First-principles data

| compound | system | functional | remark | result |
|---|---|---|---|---|
| a-InGaZnO$_4$ | Zn atom (neighbours O at 1.96, 2.03, 2.05 and 2.25 Å; H at 1.77 Å; nearest metal In at 2.95 Å; 1.77 Å from the defect) at an O vacancy holding one H (charge -1; as H on metal; the missing O was bonded to 2 In, 1 Ga and 1 Zn; nearest metals In at 1.8 Å, Zn at 1.9 Å, Ga at 2.3 Å, In at 2.6 Å and Zn at 3.0 Å) | r²SCAN ΔSCF | not checked against measurements; a learned potential made the glass; it may ionize in a larger cell; metals trap two of the electrons, and in HSE06 such forms are almost never as stable as charge +1; without the cell's charged background, about 0.2 eV higher per unit of positive charge | zinc 2p core-level binding energy minus its mean value in the film without defects -0.51 eV |
| amorphous In-Ga-Zn-O (In:Ga:Zn = 3:2:1) | metal atom (of those within 4 Å) whose 1s level changes most at an O vacancy (charge +2) | HSE06 ΔSCF on r²SCAN geometries | not checked against measurements; a learned potential made the glass; without the cell's charged background, about 0.2 eV higher per unit of positive charge; most sites include a lasting rearrangement of the glass | mean shift in Zn 2p core-electron binding energy (ΔCEBE) across 9 sites where the atom is zinc, measured from that element's average in the defect-free film 0.57 eV; ΔE$_B$(Zn 2p) relative to the Zn average in the defect-free film (minimum of 9 Zn sites) -0.01 eV; Zn 2p core-level binding energy shift relative to the Zn average in the defect-free film (maximum over 9 sites where the atom is Zn) 1.40 eV; Zn 2p BE shift vs. the defect-free film's Zn mean (average of the 4 sites with 3 O as bonded neighbors) 0.82 eV; Zn 2p BE shift vs. the defect-free film's Zn mean (average of the 4 sites with 4 O as bonded neighbors) 0.44 eV |
| amorphous oxide of Ga and Zn in the atomic ratio 1:5 | Zn atom (with a share of the trapped electrons; neighbours O at 1.99, 2.00 and 2.17 Å; nearest metal Ga at 2.44 Å; 1.78 Å from the defect) at an O vacancy holding one H (charge -1; as H on metal; the missing O was bonded to 1 Ga and 3 Zn; nearest metals Ga at 1.6 Å, Zn at 1.8 Å, Zn at 2.1 Å, Zn at 2.7 Å and Ga at 3.2 Å) | LAK ΔSCF on r²SCAN geometries | not checked against measurements; a learned potential made the glass; metals trap two of the electrons, and in HSE06 such forms are almost never as stable as charge +1; without the cell's charged background, about 0.2 eV higher per unit of positive charge | zinc 2p core-level binding energy minus its mean value in the film without defects -0.01 eV |
| amorphous In-Ga-Zn-O (In:Ga:Zn = 5:1:6) | Zn atom (neighbours O at 1.92, 1.97, 1.97 and 2.04 Å; nearest metal Zn at 2.67 Å; 3.81 Å from the defect) at interstitial H (charge +1; as a hydroxyl; nearest metals Ga at 2.4 Å, In at 2.6 Å, Zn at 2.9 Å, In at 3.1 Å and In at 3.2 Å) | LAK ΔSCF on r²SCAN geometries | not checked against measurements; a learned potential made the glass; without the cell's charged background, about 0.2 eV higher per unit of positive charge | zinc 2p core-level binding energy minus its mean value in the film without defects 0.06 eV |